DFT results

1. a-InGaZnO4, Ga atom (bonded to 4 O; 3.73 Å from the defect) at interstitial H (charge +1; as a hydroxyl; nearest metals In at 2.6 Å, In at 2.7 Å, Ga at 3.0 Å, Ga at 3.0 Å and Zn at 3.4 Å): r²SCAN (remark: not checked against measurements; a learned potential made the glass; without the cell's charged background, about 0.2 eV higher per unit of positive charge; with the core hole its sign may differ) initial-state gallium 1s core-electron binding energy minus its mean value in the film without defects -0.17 eV, initial-state Ga 1s core-level binding energy shift relative to the same atom in the defect-free structure -0.09 eV